At the TASK level, a Ga dangling bond (backed by three N) after O addition, near the interface of SiO2 on the polar faces of Al0.25Ga0.75N (0.6 Å inside Al0.25Ga0.75N from interface 1, where its (0001) metal face meets SiO2) (remark: one site in one model; a metastable level in HSE06; a lower structure may be missing; the passivant also bonds to other atoms; the same calculation in HSE06 missed its lab check) shows a trap energy E_T − E_V for the 0/-1 transition, with respect to the Al0.25Ga0.75N valence band of 0.47 eV.
According to HSE06, an N dangling bond (backed by three Ga) with added F near the interface of Al2O3 on Al0.25Ga0.75N(0001) (1.2 Å into the Al0.25Ga0.75N from interface 2, the N face, (000-1), of Al0.25Ga0.75N against Al2O3) (remark: one site in one model; a lower structure may be missing; the passivant doesn't stay bonded at the defect; the defect moves or rebonds away from this site; its depth differs with its charge; this method missed its lab check) has a trap energy E_T − E_V for the 0/-1 transition, with respect to the Al0.25Ga0.75N valence band of 1.26 eV and a trap energy E_T − E_V for the -1/-2 transition, with respect to the Al0.25Ga0.75N valence band of 1.94 eV.
At the HSE06 level, an N dangling bond backed by two Si, with the N replaced by O, near the interface of Si3N4 on polar Al0.25Ga0.75N (interface 2, Al0.25Ga0.75N (000-1) (N face)/amorphous Si3N4, d = 1.8 Å into the Si3N4) (remark: one site in one model; one charge is only metastable; a nearby site is lower; a lower state of another sort isn't counted; this method missed its lab check) shows a trap energy E_T − E_V for the 0/-1 transition, with respect to the Al0.25Ga0.75N valence band of 5.08 eV.